Relaxed structures from a DFT study of a regular Si-O bond near the interface of HfO2/nitrided SiO2 on Si(001)

They can include metastable forms and reference structures, such as a clean host or a free molecule. Learned potentials proposed many of the starting structures, and made any amorphous part.

A reaction's end (H6Hf33N8O123Si124), relaxed in HSE06:
294
Lattice="10.8885 0 0 0 10.8885 0 0.129 1.8907 38.3862" pbc="T T T"
O 0.23 6.122 0.026
O 2.224 8.25 0.055
Si 6.524 1.256 0.306
Si 1.675 2.235 0.279
Si 7.023 7.475 0.348
Si 9.153 9.769 0.344
Si 9.958 4.996 0.376
Si 4.712 10.565 0.445
Si 3.854 4.437 0.53
Si 1.216 7.173 0.828
Si 2.818 0.575 1.544
Si 5.546 3.145 1.524
Si 0.061 3.277 1.653
Si 8.238 5.967 1.665
Si 5.487 8.697 1.666
Si 8.126 0.423 1.782
Si 10.766 8.757 1.787
Si 2.731 5.872 1.992
Si 6.858 4.549 2.944
Si 4.125 1.895 3.008
Si 9.559 1.88 2.977
Si 1.412 10.117 2.955
Si 9.468 7.343 3.142
Si 4.144 7.361 3.089
Si 1.327 4.513 3.224
Si 6.805 9.96 3.158
Si 5.429 0.503 4.404
Si 0.059 0.554 4.359
Si 8.198 3.229 4.361
Si 5.527 5.949 4.366
Si 2.73 8.729 4.375
Si 2.777 3.19 4.467
Si 10.862 5.965 4.465
Si 8.156 8.662 4.527
Si 6.824 1.871 5.723
Si 4.137 4.612 5.741
Si 1.387 7.344 5.747
Si 9.58 10.068 5.741
Si 1.389 1.854 5.807
Si 9.513 4.583 5.793
Si 6.817 7.284 5.836
Si 4.078 10.052 5.785
Si 8.192 0.524 7.086
Si 5.475 3.232 7.095
Si 10.908 3.24 7.139
Si 2.764 5.975 7.088
Si 5.442 8.68 7.143
Si 10.906 8.69 7.104
Si 2.733 0.498 7.167
Si 8.187 5.94 7.177
Si 4.106 1.894 8.483
Si 9.521 1.87 8.476
Si 1.405 4.624 8.467
Si 6.797 4.586 8.484
Si 4.095 7.31 8.494
Si 9.585 7.315 8.497
Si 1.355 10.021 8.485
Si 6.841 10.059 8.472
Si 5.476 0.543 9.839
Si 10.889 0.506 9.817
Si 2.751 3.27 9.842
Si 8.17 3.256 9.818
Si 2.694 8.641 9.819
Si 8.192 8.669 9.822
Si 5.445 5.931 9.852
Si 0.085 5.976 9.873
Si 1.341 1.909 11.144
Si 4.053 10.022 11.095
Si 6.791 1.974 11.21
Si 9.569 4.588 11.155
Si 6.846 7.278 11.171
Si 9.577 9.998 11.181
Si 4.074 4.628 11.269
Si 1.46 7.292 11.307
Si 5.352 8.588 12.411
Si 2.71 11.416 12.422
Si 8.202 11.445 12.399
Si 8.265 5.946 12.537
Si 10.897 3.256 12.554
Si 0.066 8.658 12.599
Si 5.431 3.33 12.662
Si 2.812 5.953 12.775
Si 6.709 10.094 13.501
Si 9.518 1.818 13.846
Si 3.963 1.893 13.85
Si 1.435 10.076 13.871
Si 1.338 4.57 14.044
Si 6.867 4.724 14.012
Si 9.631 7.278 13.976
Si 4.284 7.31 14.148
Si 7.814 8.511 14.693
Si 5.203 11.156 14.918
Si 8.357 3.358 15.165
Si 3.027 8.984 15.207
Si 0.184 11.56 15.185
Si 2.386 2.882 15.303
Si 6.468 6.728 15.307
Si 10.591 5.599 15.459
O 9.491 4.424 15.576
O 4.232 10.023 15.556
O 1.17 1.85 15.744
H 7.961 9.161 16.005
O 5.98 0.954 16.145
H 3.025 3.556 16.445
O 10.356 10.74 16.411
O 7.82 2.748 16.583
O 2.294 8.583 16.613
O 7.233 6.755 16.856
O 10.811 5.861 17.073
Si 7.013 1.509 17.213
O 3.295 1.248 17.405
H 4.226 1.258 17.633
O 8.006 11.193 17.594
Si 9.408 10.392 17.659
O 2.289 6.276 17.819
O 4.462 7.804 17.831
O 9.222 8.76 17.781
Si 2.833 7.784 17.923
Si 7.951 7.742 17.978
H 2.869 11.746 18.18
O 6.052 2.029 18.415
Si 0.874 5.686 18.375
O 6.803 8.766 18.468
O 1.415 4.165 18.77
O 4.23 3.98 18.866
O 10.104 11.004 18.996
Si 5.419 8.225 19.066
Si 5.647 3.314 19.294
O 8.278 6.737 19.259
N 2.4 8.325 19.446
Si 2.799 4.219 19.634
N 6.908 4.337 19.586
O 0.265 6.389 19.72
O 2.693 11.051 19.843
O 5.733 6.89 19.943
O 4.815 9.421 19.957
Si 7.037 5.934 20.052
Si 3.216 9.56 20.231
O 8.404 1.899 20.312
Si 9.592 11.744 20.326
O 2.784 5.513 20.57
O 2.852 2.889 20.655
O 0.088 1.676 20.908
O 5.478 2.687 20.898
O 9.795 4.218 21.099
Hf 1.806 7.261 21.183
Hf 7.755 3.537 21.435
O 9.416 10.586 21.425
Hf 9.755 6.329 21.497
O 10.779 8.25 21.598
Hf 1.931 11.509 21.606
Si 4.079 2.762 21.721
N 7.604 5.706 21.655
Si 10.612 3.023 21.87
N 2.687 9.439 21.862
O 8.343 8.212 21.97
Si 9.595 9.194 22.183
O 0.65 5.877 22.305
O 3.599 1.4 22.482
O 1.082 3.317 22.622
O 9.342 2.501 22.735
O 4.085 3.968 22.797
O 2.986 6.746 22.855
O 5.484 8.153 23.048
Hf 7.127 7.14 23.249
O 7.02 3.404 23.384
Hf 2.159 4.942 23.409
O 1.37 11.304 23.515
O 9.226 6.331 23.652
Hf 3.652 8.522 23.674
O 9.712 9.586 23.756
O 1.462 8.366 24.317
Hf 8.373 2.296 24.539
Hf 5.359 4.119 24.544
Hf 3.085 1.266 24.594
O 4.952 2.107 24.627
O 6.39 5.876 24.759
O 7.119 11.565 24.757
O 1.091 5.645 24.977
Hf 0.574 9.986 24.959
O 3.598 10.269 25.035
O 2.057 3.005 25.056
O 3.616 4.905 25.131
O 7.506 8.29 25.058
O 9.826 11.827 25.084
O 9.917 3.651 25.186
Hf 9.947 5.641 25.337
Hf 8.32 10.091 25.351
O 3.748 7.636 25.501
Hf 0.341 2.286 25.968
Hf 1.951 7.225 26.008
O 1.508 11.495 26.013
O 9.955 9.463 26.291
O 7.718 2.581 26.429
Hf 5.788 1.413 26.476
Hf 6.915 6.858 26.541
O 5.337 3.594 26.614
O 8.499 5.752 26.625
O 3.667 1.608 26.697
Hf 3.228 3.781 26.843
O 1.443 9.065 26.758
O 10.88 6.686 27.043
Hf 3.072 10.392 27.202
O 5.588 8.185 27.346
O 7.703 10.892 27.276
O 10.242 1.805 27.63
O 1.407 3.237 27.593
O 2.622 5.924 27.63
O 5.105 10.633 27.557
O 5.857 5.763 27.934
O 8.099 8.216 28.001
Hf 10.091 8.477 27.998
Hf 8.302 1.825 28.258
O 6.227 1.954 28.419
Hf 6.573 9.551 28.542
Hf 4.403 7.167 28.638
O 3.093 8.784 28.642
O 1.928 11.22 28.675
O 3.891 3.816 28.84
Hf 5.941 3.911 28.811
Hf 0.9 5.719 28.862
Hf 0.734 1.969 29.2
O 7.93 3.593 29.34
O 10.321 10.008 29.268
O 0.558 7.657 29.352
O 10.712 4.066 29.537
O 5.625 8.303 29.843
Hf 1.53 9.586 29.938
O 9.529 1.69 29.967
O 2.073 5.666 30.347
O 4.647 6.047 30.347
O 7.374 10.476 30.283
O 1.997 2.865 30.613
Hf 3.427 4.368 30.8
O 5.513 3.564 30.89
Hf 9.309 3.666 30.923
O 0.837 11.606 30.942
O 8.827 5.565 31.159
O 3.007 9.797 31.178
Hf 9.723 10.917 31.205
O 0.169 9.266 31.645
Hf 5.494 7.461 31.738
Si 6.705 10.66 31.856
N 5.55 11.943 32.065
Si 6.031 2.654 32.157
O 7.708 2.765 32.311
Hf 1.182 2.268 32.4
O 0.161 4.119 32.361
N 5.72 9.38 32.382
Si 8.485 6.377 32.517
O 9.123 7.884 32.544
N 10.094 1.762 32.563
O 6.91 6.483 32.645
O 0.55 6.676 32.63
Si 10.717 8.131 32.734
Hf 4.003 10.462 32.652
N 8.173 10.978 32.661
O 3.082 3.861 32.815
O 4.019 6.964 32.911
Si 8.58 12.488 33.288
Si 10.889 5.352 33.395
O 5.559 3.428 33.501
O 2.59 12.048 33.492
O 9.295 5.572 33.689
O 2.942 9.493 34.022
Si 4.132 3.876 34.08
O 0.334 8.671 34.163
Si 3.978 6.803 34.508
O 0.713 5.039 34.815
Si 1.829 8.632 34.787
O 8.289 1.891 34.873
O 1.035 2.511 34.87
O 4.251 5.257 34.867
Si 2.49 1.746 35.019
O 2.484 7.17 35.012
O 3.662 2.814 35.212
O 5.138 7.688 35.243
Si 0.437 3.776 35.787
O 9.74 3.696 36.001
O 1.603 9.258 36.244
Si 8.672 2.52 36.336
O 2.527 11.657 36.257
Si 5.139 8.339 36.72
O 4.243 9.691 36.668
Si 2.729 10.19 36.892
O 7.384 3.094 37.162
O 1.213 3.716 37.182
O 6.581 8.736 37.323
O 9.54 12.387 37.272
H 4.598 12.104 37.417
H 9.576 6.374 37.465
O 4.476 7.243 37.681
O 2.911 5.264 38.3
O 8.249 10.481 38.287

A reaction's end (H6Hf33N8O123Si124), relaxed in HSE06:
294
Lattice="10.8885 0 0 0 10.8885 0 0.129 1.8907 38.3862" pbc="T T T"
O 0.272 6.102 0.015
O 2.274 8.233 0.071
Si 6.547 1.249 0.314
Si 1.711 2.228 0.271
Si 7.056 7.464 0.325
Si 9.182 9.758 0.333
Si 9.997 4.977 0.357
Si 4.746 10.551 0.434
Si 3.884 4.428 0.515
Si 1.25 7.154 0.823
Si 2.851 0.559 1.525
Si 5.574 3.136 1.512
Si 0.1 3.264 1.641
Si 8.272 5.95 1.635
Si 5.524 8.682 1.649
Si 8.157 0.405 1.775
Si 10.796 8.741 1.768
Si 2.762 5.851 1.985
Si 6.898 4.534 2.919
Si 1.448 10.098 2.929
Si 4.159 1.876 2.991
Si 9.603 1.859 2.953
Si 4.184 7.341 3.065
Si 9.502 7.321 3.119
Si 6.84 9.938 3.146
Si 1.363 4.491 3.216
Si 0.1 0.532 4.333
Si 8.244 3.21 4.324
Si 5.569 5.93 4.339
Si 2.769 8.71 4.343
Si 5.466 0.486 4.386
Si 10.896 5.946 4.446
Si 2.816 3.166 4.451
Si 8.194 8.637 4.509
Si 6.878 1.855 5.686
Si 4.185 4.591 5.712
Si 1.431 7.325 5.714
Si 9.624 10.046 5.712
Si 1.43 1.824 5.783
Si 9.549 4.554 5.765
Si 6.855 7.258 5.813
Si 4.113 10.027 5.757
Si 2.773 0.469 7.143
Si 8.235 0.502 7.051
Si 0.059 3.209 7.106
Si 5.542 3.219 7.055
Si 8.225 5.909 7.147
Si 2.809 5.955 7.051
Si 0.068 8.672 7.07
Si 5.475 8.655 7.111
Si 9.568 1.835 8.447
Si 4.183 1.866 8.417
Si 1.451 4.596 8.415
Si 9.631 7.289 8.443
Si 6.875 10.038 8.426
Si 6.84 4.57 8.473
Si 4.134 7.284 8.468
Si 1.401 9.989 8.47
Si 2.842 3.25 9.75
Si 5.515 0.512 9.803
Si 8.22 3.222 9.785
Si 5.483 5.924 9.843
Si 0.135 5.955 9.812
Si 2.742 8.606 9.807
Si 8.226 8.637 9.751
Si 0.041 11.357 9.799
Si 1.475 1.872 11.034
Si 9.631 4.57 11.09
Si 6.888 7.294 11.144
Si 9.59 9.934 11.133
Si 4.105 9.988 11.082
Si 6.838 1.935 11.168
Si 4.101 4.6 11.235
Si 1.498 7.244 11.28
Si 0.197 3.266 12.385
Si 5.426 8.616 12.439
Si 2.744 11.366 12.4
Si 8.243 11.396 12.353
Si 8.303 5.927 12.46
Si 5.469 3.298 12.604
Si 0.064 8.577 12.553
Si 2.849 5.917 12.772
Si 9.75 1.799 13.56
Si 6.761 10.126 13.595
Si 4.017 1.858 13.805
Si 1.401 10.012 13.81
Si 6.893 4.725 13.916
Si 9.653 7.183 13.959
Si 1.359 4.529 14.052
Si 4.318 7.294 14.132
Si 8.471 3.259 14.747
Si 7.868 8.458 14.669
Si 5.172 11.146 15.01
Si 0.169 11.507 15.143
Si 2.402 2.797 15.243
Si 2.971 8.936 15.153
Si 6.488 6.7 15.284
Si 10.533 5.452 15.485
O 4.101 10.044 15.508
O 7.887 2.018 15.617
O 9.44 4.252 15.599
O 1.268 1.689 15.734
H 8.07 9.065 15.988
O 5.679 0.84 16.435
O 10.225 10.783 16.363
H 3.057 3.304 16.466
O 2.218 8.612 16.564
O 7.188 6.75 16.85
Si 7.028 1.572 16.886
O 10.744 5.702 17.098
O 6.595 3.021 17.485
O 7.921 11.331 17.628
Si 9.296 10.461 17.651
O 2.17 6.367 17.789
O 9.108 8.818 17.832
O 4.356 7.841 17.858
Si 2.724 7.868 17.919
Si 7.869 7.737 18.005
Si 0.838 5.666 18.398
O 4.231 4.174 18.487
O 6.71 8.754 18.468
Si 5.656 3.406 18.74
O 1.5 4.204 18.816
O 10.024 11.07 18.975
Si 5.331 8.228 19.087
H 4.438 1.458 19.163
O 5.319 1.845 19.266
O 8.149 6.671 19.254
N 2.275 8.472 19.415
Si 2.971 4.393 19.53
O 0.211 6.385 19.724
N 6.59 4.273 19.834
O 2.783 11.201 19.938
O 5.643 6.903 19.973
O 4.758 9.426 19.994
Si 6.909 5.905 20.122
Si 3.164 9.642 20.23
Si 9.532 11.775 20.335
O 8.331 1.916 20.382
O 2.892 5.727 20.407
O 3.242 3.136 20.583
H 5.67 1.888 20.69
O 10.924 1.702 20.909
O 9.724 4.228 21.136
Hf 1.777 7.29 21.154
O 9.437 10.589 21.419
Hf 7.648 3.531 21.543
Hf 9.71 6.323 21.53
O 5.696 2.341 21.611
O 10.729 8.238 21.627
N 7.55 5.726 21.699
Hf 1.822 11.476 21.663
Si 4.143 2.82 21.876
Si 10.569 3.045 21.886
N 2.609 9.456 21.861
O 8.288 8.248 21.998
Si 9.56 9.205 22.206
O 0.649 5.87 22.277
O 3.379 1.535 22.537
O 1.085 3.337 22.567
O 9.333 2.509 22.799
O 4.099 4.076 22.884
O 2.931 6.761 22.861
O 5.429 8.18 23.069
Hf 7.077 7.178 23.277
Hf 2.112 4.965 23.448
O 7.065 3.541 23.564
O 1.303 11.304 23.576
O 9.207 6.347 23.669
Hf 3.591 8.534 23.693
O 9.674 9.616 23.777
O 1.421 8.383 24.356
Hf 3.032 1.294 24.636
Hf 8.361 2.34 24.611
Hf 5.334 4.177 24.633
O 4.898 2.151 24.654
O 6.324 5.954 24.811
O 7.085 11.613 24.806
O 1.045 5.682 24.994
Hf 0.53 9.996 25.011
O 1.997 3.03 25.082
O 7.47 8.328 25.085
O 3.554 10.29 25.056
O 9.907 3.676 25.249
O 3.566 4.932 25.22
O 9.799 11.834 25.152
Hf 9.906 5.667 25.372
Hf 8.288 10.126 25.375
O 3.707 7.659 25.515
Hf 0.309 2.293 26.03
Hf 1.92 7.237 26.047
O 1.478 11.507 26.064
O 9.904 9.45 26.321
Hf 5.76 1.44 26.507
O 7.704 2.595 26.506
O 8.454 5.774 26.649
Hf 6.883 6.902 26.579
O 3.634 1.635 26.733
O 5.319 3.609 26.669
O 1.404 9.075 26.802
Hf 3.197 3.785 26.897
O 10.845 6.695 27.085
Hf 3.043 10.405 27.231
O 7.674 10.899 27.312
O 5.539 8.209 27.379
O 1.38 3.246 27.641
O 5.073 10.657 27.577
O 10.211 1.812 27.691
O 2.589 5.954 27.681
O 5.83 5.786 27.967
O 8.06 8.231 28.047
Hf 10.055 8.489 28.039
Hf 8.268 1.815 28.32
O 6.193 1.965 28.464
Hf 6.534 9.571 28.572
Hf 4.372 7.176 28.675
O 3.066 8.8 28.671
O 1.906 11.234 28.71
Hf 5.923 3.928 28.847
O 3.869 3.837 28.883
Hf 0.874 5.74 28.909
Hf 0.711 1.981 29.247
O 10.295 10.023 29.306
O 7.905 3.601 29.387
O 0.527 7.674 29.392
O 10.69 4.082 29.576
O 5.597 8.316 29.876
O 9.512 1.706 30.024
Hf 1.513 9.599 29.967
O 7.341 10.505 30.301
O 2.052 5.683 30.391
O 4.632 6.057 30.381
O 1.977 2.881 30.654
Hf 3.408 4.385 30.841
O 5.497 3.58 30.927
Hf 9.287 3.686 30.955
O 0.828 11.614 30.98
O 8.812 5.588 31.191
O 2.996 9.808 31.199
Hf 9.717 10.924 31.247
O 0.163 9.277 31.683
Hf 5.478 7.473 31.768
Si 6.686 10.675 31.879
N 5.534 11.958 32.096
Si 6.02 2.667 32.188
O 7.7 2.772 32.343
Hf 1.168 2.275 32.442
O 0.137 4.123 32.395
N 5.705 9.393 32.407
N 10.091 1.751 32.617
Si 8.469 6.395 32.551
O 9.11 7.902 32.578
O 6.895 6.499 32.679
O 0.535 6.684 32.654
Hf 3.989 10.475 32.674
N 8.155 10.984 32.684
Si 10.705 8.14 32.767
O 3.072 3.87 32.855
O 3.996 6.959 32.928
Si 8.567 12.488 33.316
Si 10.873 5.363 33.421
O 5.557 3.444 33.534
O 2.595 12.055 33.52
O 9.281 5.589 33.722
O 2.926 9.496 34.036
Si 4.129 3.886 34.112
O 0.321 8.671 34.2
Si 3.967 6.807 34.525
O 0.712 5.052 34.835
Si 1.82 8.639 34.812
O 8.274 1.889 34.898
O 1.041 2.518 34.882
O 4.242 5.267 34.9
Si 2.497 1.754 35.045
O 2.48 7.18 35.046
O 3.666 2.822 35.245
O 5.141 7.694 35.235
Si 0.442 3.783 35.797
O 9.745 3.7 36.005
Si 8.683 2.521 36.346
O 1.606 9.278 36.266
O 2.534 11.669 36.287
Si 5.156 8.346 36.709
O 4.261 9.699 36.655
Si 2.75 10.196 36.903
O 7.402 3.099 37.174
O 1.224 3.711 37.187
O 6.605 8.739 37.299
O 9.565 12.39 37.27
H 9.623 6.352 37.444
H 4.647 12.096 37.402
O 4.502 7.253 37.68
O 2.949 5.25 38.278
O 8.286 10.467 38.266
